{"formula": "bixbyite yttrium(III) oxide", "case": "Co hopping between interstitial positions, path: the lowest for long-range travel, charge +1", "xc": "hybrid DFT (HSE06)", "remark": "the supercell may bias an open shell's anisotropy; not checked against measurements", "strain derivative of the migration barrier for biaxial strain in the (001) plane (tensile positive), minimum over orientations [meV/%]": -43, "strain derivative of the migration barrier for biaxial strain in the (001) plane (tensile positive), maximum over orientations [meV/%]": -5, "lower limit over orientations of the slope of hopping barrier versus tensile strain, uniaxial loading along [110] [meV/%]": -58, "highest change in migration barrier per unit tensile strain over all orientations, uniaxial stress along [110] [meV/%]": 52}